We ran HISS on Li_Zn in a sheet of MoZnO4 (sublattice concentration 1/6) (remark: doubtful) and found that its ionization potential is 9.57 eV.